First-principles data

Crystal, Symmetry, Method, Remark, Result, experiment
AlTi4N3 (0001) contact to SiB3 (110), -, r2SCAN+rVV10 with HSE06 band edges, this method failed a lab check: a barrier's change between two metals on one substrate, electron barrier 0.859 eV; hole barrier 1.33 eV, -
Pt2Te3 (0001)/Ir (111) interface, -, r2SCAN+rVV10, -, work of separation 1.94 J/m²; shortest distance across 2.57 Å; contact potential -0.918 eV, -
K2HfO3, Pnma, r²SCAN, -, volume 18 Å³/atom, -
vertical PtSTe/GeS heterostructure of monolayers, -, r2SCAN+rVV10, -, binding energy 18.5 meV/Å²; spacing 3.41 Å; interface dipole -0.0899 eV, -
Fm-3m Rb2PtCl6(100) on P2/c ScNbO4(010), -, r2SCAN+rVV10, -, work of separation 0.304 J/m²; shortest distance across 2.75 Å; interface dipole -1.09 eV, -
BeO (10-10)/SrCaSn (001) interface, -, r2SCAN+rVV10, -, work of separation 1.03 J/m²; shortest distance across 2.51 Å; interface dipole 0.248 eV, -
Y3Si5 on Si(001), -, r2SCAN with HSE06 band edges, -, electron barrier 0.289 eV; hole barrier 0.830 eV, -
vertical PbO/GeH heterostructure of monolayers, -, r2SCAN+rVV10 with HSE06 band edges, this method failed a lab check: barrier for holes, hole barrier from the lower sheet into the upper 0.235 eV, -
CuAlS2 (110)/BaSnO3 (110) junction, -, r2SCAN+rVV10 with HSE06 band edges, -, valence offset (film less substrate) 2.27 eV; conduction offset (film less substrate) 2.82 eV, -
Ni (110) contact to SrGd2O4 (001), -, r2SCAN+rVV10 with HSE06 band edges, this method failed a lab check: a barrier's change between two metals on one substrate; 4f levels left out, electron barrier 2.12 eV; hole barrier 2.97 eV, -
ThTe (100)/Ca3Ti2O7 (100) interface, -, r2SCAN+rVV10, -, shortest distance across 2.17 Å; interface dipole 2.50 eV, -
SiO2 covered by Au3Ru, -, r²SCAN, a learned potential made the glass, effective work function 4.81 eV; work function of the parted electrode 5.08 eV; unrelaxed work of separation 0.128 J/m², -
BiNbO4 (010)/Si (110) interface, -, r2SCAN+rVV10, -, work of separation 1.49 J/m²; shortest distance across 1.62 Å; interface dipole -2.79 eV, -
EuAu4Si2, Cmmm, r²SCAN, -, work of adhesion to Mg(0001) by r2SCAN 1.38 J/m², -
Al2O3 (100) (β-gallia type) with an Au (001) overlayer, -, r2SCAN+rVV10, -, spacing 2.84 Å, -
AgInSe2 (110)/CsF (110) interface, -, r2SCAN+rVV10, -, work of separation 0.618 J/m²; shortest distance across 2.08 Å; interface dipole 2.20 eV, -
tetragonal GeO2 (100)/Lu2O3 (110) interface, -, r2SCAN+rVV10, -, work of separation 1.04 J/m²; shortest distance across 1.77 Å; interface dipole 1.91 eV, -
NbAs2 (20-1)/PtSi (101) interface, -, r2SCAN+rVV10, -, work of separation 2.09 J/m²; shortest distance across 2.34 Å; contact potential -0.0860 eV, -
vertical MgPSe3/HfS2 heterostructure of monolayers, -, r2SCAN+rVV10 with HSE06 band edges, this method failed a lab check: barrier for holes, hole barrier from the lower sheet into the upper -0.267 eV, -
"Ru (10-10)/YSi (010) interface, lattice match 2", -, r2SCAN+rVV10, -, work of separation 4.19 J/m²; shortest distance across 2.44 Å; contact potential 2.36 eV, -
"β-Ga2O3–β-AlGaO3 heterointerface, (001) orientation, at the in-plane lattice constant of β-AlGaO3", -, a dielectric-dependent hybrid with spin–orbit coupling, -, electron barrier from the first layer into the second 0.994 eV; calculated first layer's gap 5.26 eV; calculated second layer's gap 6.35 eV, -
"Mo (100) contact to BaO (100), lattice match 2", -, r2SCAN+rVV10 with HSE06 band edges, this method failed a lab check: a barrier's change between two metals on one substrate, electron barrier 0.175 eV; hole barrier 3.05 eV, -
Ir (100)/AlNbO4 (20-1) interface, -, r2SCAN+rVV10, this method failed a lab check: work of separation, work of separation 0.993 J/m², -
1L PtS2/graphite interface, -, r2SCAN+rVV10, -, unrelaxed work of separation 0.306 J/m²; spacing 3.38 Å; work function of the contact 4.31 eV; change of vacuum level on adding the sheet 0.459 eV, -
Fd-3m Ca2Ta2O7(100) on I4/mmm Ca4As2O(001), -, r2SCAN+rVV10 with HSE06 band edges, -, valence offset (film less substrate) -2.17 eV; conduction offset (film less substrate) -0.319 eV, -
corundum-type Cr2O3, -, r²SCAN, -, density 5.24 g/cm³; energy above competing phases -169 meV/atom; cohesive energy 5.52 eV/atom, "density 5.224 g/cm³ (eskolaite, corundum type, from X-ray cell), cohesive energy 5.54 eV per atom (heats of formation)"
rock salt-type ZrC (001) with an In (101) overlayer, -, r2SCAN+rVV10, -, work of separation 1.66 J/m²; work of adhesion (at most twice the metal's surface energy) 1.03 J/m²; contact angle 0 degrees; spacing 2.55 Å, -
Pnnm FeSe2(010) on R-3 CaPtF6(11-20), -, r2SCAN+rVV10, -, work of separation 0.860 J/m²; shortest distance across 1.95 Å; interface dipole -1.83 eV, -
"Al (111)/HfB12 (110) interface, lattice match 2", -, r2SCAN+rVV10, -, work of separation 2.56 J/m²; shortest distance across 2.20 Å; contact potential -0.315 eV, -
PtTe2 (0001) contact to InGaP2 (100) [zincblende (110)], -, r2SCAN+rVV10 with HSE06 band edges, this method failed a lab check: a barrier's change between two metals on one substrate, electron barrier 1.09 eV; hole barrier 0.691 eV, -
BaAg2 (011) contact to Y2SiO5 (10-1), -, r2SCAN+rVV10 with HSE06 band edges, this method failed a lab check: a barrier's change between two metals on one substrate, electron barrier 1.67 eV; hole barrier 4.89 eV, -
vertical Sb2Te3/GaSe heterostructure of monolayers, -, r2SCAN+rVV10, -, binding energy 13.3 meV/Å²; spacing 3.56 Å; interface dipole 0.0351 eV, -